{"formula": "FeB-type TiSi", "sg": "Pnma, #62", "case": "-1.5% [100] uniaxial strain", "xc": "PBEsol", "density of states within about 0.2 eV of the Fermi level [states/eV per atom]": 0.291, "energy relative to the unstrained cell [meV/atom]": 1.884, "uniaxial stress, positive in tension [GPa]": -2.698}
{"formula": "Nb4ZrN5", "sg": "R-3m", "case": "at 6 GPa", "xc": "PBEsol", "density of states within about 0.2 eV of the Fermi level [states/eV per atom]": 0.417}
{"formula": "hexagonal Cr4AlSnC2", "sg": "P-6m2, #187", "case": "(0001) plane strained biaxially by +1.2%", "xc": "PBE+D2", "density of states within about 0.2 eV of the Fermi level [states/eV per atom]": 0.901, "spin polarisation near the Fermi level [%]": 9.47, "largest spin moment on one atom [μB]": 0.578}
{"formula": "rock-salt InSb", "sg": "Fm-3m", "xc": "PBE", "density of states within about 0.2 eV of the Fermi level [states/eV per atom]": 0.626, "mean Fermi velocity [10⁵ m/s]": 9.967}
{"formula": "NbSn3S4Se4", "case": "2D form", "xc": "PBE", "density of states within about 0.2 eV of the Fermi level [states/eV per atom]": 0.173}
{"formula": "orthorhombic GeVCSn", "sg": "Pmm2, #25", "xc": "r2SCAN", "density of states within about 0.2 eV of the Fermi level [states/eV per atom]": 0.668, "mean Fermi velocity [10⁵ m/s]": 3.706}
{"formula": "orthorhombic ordered TiSi0.5Ge0.5", "sg": "Pmmm, #47", "case": "(001) plane strained biaxially by +1%", "xc": "SCAN", "density of states within about 0.2 eV of the Fermi level [states/eV per atom]": 0.527}
{"formula": "rhombohedral LiNbSe3", "sg": "R-3c, #167", "case": "pressurized to 4 GPa", "xc": "vdW-DF-cx", "density of states within about 0.2 eV of the Fermi level [states/eV per atom]": 0.151}
{"formula": "TiSn2S3Se3", "sg": "P3m1", "case": "-2.4% biaxial strain in the (0001) plane, other dimensions held", "xc": "r2SCAN", "density of states within about 0.2 eV of the Fermi level [states/eV per atom]": 0.075}
{"formula": "tetragonal BaPd2P2", "sg": "P4/mmm, #123", "case": "pressurized to 1 GPa", "xc": "PBEsol", "density of states within about 0.2 eV of the Fermi level [states/eV per atom]": 0.326}
{"formula": "tetragonal SrSbP", "sg": "P4/nmm, #129", "case": "(001) plane strained biaxially by +1.6%", "xc": "LAK", "remark": "doubtful: the k-mesh, or the interpolation on it, may be too coarse", "density of states within about 0.2 eV of the Fermi level [states/eV per atom]": 0.109}
{"formula": "CuAu2Sb2", "sg": "I4/mmm", "xc": "PBEsol", "density of states within about 0.2 eV of the Fermi level [states/eV per atom]": 0.477}
{"formula": "V2GeO2", "case": "2D form", "xc": "PBEsol", "density of states within about 0.2 eV of the Fermi level [states/eV per atom]": 0.861, "spin polarisation near the Fermi level [%]": 51.89}
{"formula": "hexagonal HfCrN2", "sg": "P-6m2, #187", "xc": "PBE", "density of states within about 0.2 eV of the Fermi level [states/eV per atom]": 0.469, "mean Fermi velocity [10⁵ m/s]": 3.015, "spin polarisation near the Fermi level [%]": 33.85, "largest spin moment on one atom [μB]": 1.757}
{"formula": "hexagonal La6AgIn", "sg": "P-6m2, #187", "xc": "r2SCAN", "density of states within about 0.2 eV of the Fermi level [states/eV per atom]": 1.230}
{"formula": "monoclinic Pt3Se4Te2", "sg": "C2/m, #12", "case": "pressurized to 1.5 GPa", "xc": "PBE", "remark": "doubtful", "density of states within about 0.2 eV of the Fermi level [states/eV per atom]": 0.310}
{"formula": "1T-NbSe2", "case": "under biaxial strain of -1.5% in the (0001) plane, other dimensions fixed", "xc": "LDA", "density of states within about 0.2 eV of the Fermi level [states/eV per atom]": 0.517, "mean Fermi velocity [10⁵ m/s]": 5.543}
{"formula": "MnVAsBi", "sg": "P3m1", "xc": "WC", "density of states within about 0.2 eV of the Fermi level [states/eV per atom]": 0.629, "mean Fermi velocity [10⁵ m/s]": 2.217, "spin polarisation near the Fermi level [%]": -3.96, "largest spin moment on one atom [μB]": 2.794}
{"formula": "trigonal Ti2TaWN4", "sg": "P3m1, #156", "case": "(0001) plane strained biaxially by +3%", "xc": "SCAN", "density of states within about 0.2 eV of the Fermi level [states/eV per atom]": 0.423}
{"formula": "monoclinic NbMo3C2N2", "sg": "Pm, #6", "case": "(010) plane strained biaxially by -2.4%", "xc": "LAK", "density of states within about 0.2 eV of the Fermi level [states/eV per atom]": 0.297}
{"formula": "Si2CGe", "sg": "Cm", "case": "-3.6% biaxial strain in the (010) plane, other dimensions held", "xc": "PBE", "density of states within about 0.2 eV of the Fermi level [states/eV per atom]": 0.112, "mean in-plane stress, positive in tension [GPa]": -13.09}
{"formula": "monoclinic FeCuB8", "sg": "C2/m, #12", "xc": "PBE", "density of states within about 0.2 eV of the Fermi level [states/eV per atom]": 0.210}
{"formula": "WMo2", "sg": "Fmmm", "case": "+4.5% uniaxial strain along [001]", "xc": "PBE", "density of states within about 0.2 eV of the Fermi level [states/eV per atom]": 0.580, "mean Fermi velocity [10⁵ m/s]": 7.403}
{"formula": "tetragonal IrAl2", "sg": "P4/mmm, #123", "xc": "PBEsol", "density of states within about 0.2 eV of the Fermi level [states/eV per atom]": 0.326, "mean Fermi velocity [10⁵ m/s]": 8.420}
{"formula": "rhombohedral GeSc2Se2Te2", "sg": "R3m, #160", "case": "under biaxial strain of +3% in the (0001) plane, other dimensions fixed", "xc": "r2SCAN", "density of states within about 0.2 eV of the Fermi level [states/eV per atom]": 0.205}
{"formula": "orthorhombic LiSb2", "sg": "Cmcm, #63", "case": "(100) plane strained biaxially by +0.75%", "xc": "r²SCAN+D3(BJ)", "density of states within about 0.2 eV of the Fermi level [states/eV per atom]": 0.314}
{"formula": "tetragonal ZrSnS4", "sg": "P-4m2, #115", "xc": "PBEsol", "remark": "doubtful", "density of states within about 0.2 eV of the Fermi level [states/eV per atom]": 0.112}
{"formula": "BaNi2As2", "sg": "C2/m", "case": "+2.4% biaxial strain in the (001) plane", "xc": "PBEsol", "density of states within about 0.2 eV of the Fermi level [states/eV per atom]": 0.710, "energy relative to the unstrained cell [meV/atom]": 7.802, "mean in-plane stress, positive in tension [GPa]": 2.946}
{"formula": "monoclinic CoNiGeSi", "sg": "P21, #4", "case": "+1.2% [100] uniaxial strain", "xc": "LDA", "density of states within about 0.2 eV of the Fermi level [states/eV per atom]": 0.484}
{"formula": "Ag2Mg2CO", "sg": "R3m", "xc": "r²SCAN+D3(BJ)", "density of states within about 0.2 eV of the Fermi level [states/eV per atom]": 0.276}
{"formula": "CuZr", "sg": "Pm-3m", "case": "+3% biaxial strain in the (111) plane", "xc": "PBEsol", "density of states within about 0.2 eV of the Fermi level [states/eV per atom]": 1.398, "mean Fermi velocity [10⁵ m/s]": 2.918, "largest spin moment on one atom [μB]": 0.000, "energy relative to the unstrained cell [meV/atom]": 17.20, "mean in-plane stress, positive in tension [GPa]": 5.582}
{"formula": "1T-NiTe2", "sg": "P-3m1, #164", "case": "(10-10) plane strained biaxially by -0.75%", "xc": "LDA", "density of states within about 0.2 eV of the Fermi level [states/eV per atom]": 0.529, "mean Fermi velocity [10⁵ m/s]": 6.218, "energy relative to the unstrained cell [meV/atom]": 0.902, "mean in-plane stress, positive in tension [GPa]": -0.948}